First-principles data

crystal & space group & functional & result \\
\hline
tetragonal TaAl$_{14}$ & P4$_2$/mnm, no. 136 & r2SCAN meta-GGA & interband ε$_2$ at 3 eV 19; interband ε$_2$ at 5 eV 3.9 \\
LiCr5S8 & Cm & r2SCAN shifted to the HSE06 gap & RI (long-wavelength limit) 2.82; high-frequency dielectric constant 7.97; refractive index at 589 nm 3.31; double refraction at long wavelengths 0.136; birefringence at 589 nm 0.216; direct absorption onset at α = 1 μm⁻¹ 2.25 eV \\
orthorhombic C$_{11}$H$_6$Li$_2$N$_6$O & Ima2, no. 46 & r2SCAN+rVV10 & main component V$_{zz}$ of the EFG tensor at O -17.3 ×10²¹ V/m²; O quadrupolar asymmetry parameter η$_Q$ 0.10; size of the O NMR quadrupolar coupling C$_Q$ 10.7 MHz; max. NQR freq. (O) 3.21 MHz \\
orthorhombic SbSeI & Pnma, no. 62 & r2SCAN+rVV10 & main component V$_{zz}$ of the EFG tensor at I -30.7 ×10²¹ V/m²; I quadrupolar asymmetry parameter η$_Q$ 0.57; size of the I NMR quadrupolar coupling C$_Q$ 511 MHz; max. NQR freq. (I) 145 MHz \\
C4H4ClN3 & Cmce & r2SCAN+rVV10 shifted to the HSE06 gap & RI (long-wavelength limit) 1.83; high-frequency dielectric constant 3.34; refractive index at 589 nm 1.88; double refraction at long wavelengths 0.121; birefringence at 589 nm 0.136; V-number 19 \\
Li6GeO4Br2 & F-43m & r2SCAN meta-GGA & bromine 4p occupation number per atom 5.7; occupied Br 4p band centre relative to the VBM -1.34 eV \\
rhombohedral BaPb$_2$Sb$_2$ & R-3m, no. 166 & r2SCAN+rVV10 & calculated E$_{gap}$ 0.00 eV \\
orthorhombic BaSr$_2$MnSe$_4$ & Cmcm, no. 63 & r2SCAN+rVV10 & electron m* (∥ a) 0.47 m₀; effective mass of electrons along the crystallographic b axis 0.78 m₀; effective electron mass in the c direction 1.1 m₀ \\
orthorhombic ScAsSe & Pnma, no. 62 & r2SCAN meta-GGA & average volume of scandium atoms by Bader partitioning 10.9 Å³; average volume of arsenic atoms by Bader partitioning 21.7 Å³; average volume of selenium atoms by Bader partitioning 26.8 Å³ \\
trigonal C$_7$H$_{10}$Cl$_3$NO$_4$ & P3$_1$, no. 144 & r2SCAN+rVV10 & average volume of carbon atoms by Bader partitioning 6.9 Å³; average volume of hydrogen atoms by Bader partitioning 5.2 Å³; average volume of oxygen atoms by Bader partitioning 17.1 Å³; average volume of nitrogen atoms by Bader partitioning 9.7 Å³; average volume of chlorine atoms by Bader partitioning 28.6 Å³ \\
tetragonal BaScNi$_4$P$_4$ & P4/mmm, no. 123 & r2SCAN meta-GGA & average volume of barium atoms by Bader partitioning 24.6 Å³; average volume of scandium atoms by Bader partitioning 10.7 Å³; average volume of nickel atoms by Bader partitioning 11.7 Å³; average volume of phosphorus atoms by Bader partitioning 18.3 Å³ \\
Ga3Al2 & Fdd2 & r2SCAN meta-GGA & interband ε$_2$ at 3 eV 7.4; interband ε$_2$ at 5 eV 1.5 \\